- CaIn2Sb in P4/mmm: r²SCAN+rVV10 absolute value of the nuclear quadrupole coupling constant of indium 147 MHz, highest In NQR frequency 24.5 MHz, antimony electric field gradient (V_zz) 25.4 ×10²¹ V/m², asymmetry parameter η of the Sb EFG tensor 0.00, absolute value of the nuclear quadrupole coupling constant of antimony 334 MHz, highest Sb NQR frequency 100 MHz
- SrLaBi in I4/mmm, tetragonal: r²SCAN+rVV10 absolute value of the nuclear quadrupole coupling constant of lanthanum 55.0 MHz, highest La NQR frequency 10.9 MHz, bismuth electric field gradient (V_zz) 1.20 ×10²¹ V/m², asymmetry parameter η of the Bi EFG tensor 0.00, absolute value of the nuclear quadrupole coupling constant of bismuth 12.3 MHz, highest Bi NQR frequency 2.04 MHz